Calculations on the SBr⁺ + F + 2e⁻ channel in electron ionization of gaseous SFBr with r2SCAN-D4//ωB97X-D3(BJ) (remark: not checked against measurements) yield a 0 K thermochemical threshold energy of 12.65 eV.

With r2SCAN-D4//ωB97X-D3(BJ), we obtain for the gas-phase dissociative electron attachment e⁻ + CH2SH → H2CS⁻ + H (parent molecule: sulfanylmethyl radical) (remark: not checked against measurements) a 0 K thermochemical threshold energy of 1.37 eV.

With r2SCAN-D4//ωB97X-D3(BJ), we obtain for formation of the NH3⁺ fragment ion via e⁻ + Ag(NH3) → Ag + NH3⁺ + 2e⁻ in the gas phase (remark: not checked against measurements) a 0 K thermochemical threshold energy of 10.25 eV.

Calculations on the gas-phase dissociative electron attachment e⁻ + HfOCl2 → HfOCl⁻ + Cl with B2GP-PLYP-D3(BJ)//ωB97X-D3(BJ) (remark: not checked against measurements) yield a 0 K thermochemical threshold energy of 3.03 eV.

With r2SCAN-D4//ωB97X-D3(BJ), we obtain for the gas-phase dissociative ionization e⁻ + TaF4(NHtBu) → TaF3(NHtBu) + F⁺ + 2 e⁻ (remark: not checked against measurements) a 0 K thermochemical threshold energy of 23.76 eV.

Calculations on the gas-phase dissociative electron attachment e⁻ + RhMe → Rh⁻ + CH3 with ωB97M-V//ωB97X-D3(BJ) (remark: not checked against measurements; a ground state's spin is unsure; an atom's spin-orbit lowering may be too small) yield a 0 K thermochemical threshold energy of 1.44 eV.

With r2SCAN-D4//ωB97X-D3(BJ), we obtain for the gas-phase electron-impact dissociative ionization FSO3H + e⁻ → H⁺ + OSFO2 + 2e⁻ (parent molecule: fluorosulfonic acid) (remark: not checked against measurements) a 0 K thermochemical threshold energy of 17.86 eV.

Calculations on dissociative electron attachment to gas-phase CoOF2 yielding F⁻ and CoOF with r2SCAN-D4//ωB97X-D3(BJ) (remark: not checked against measurements) yield a 0 K thermochemical threshold energy of 0.04 eV.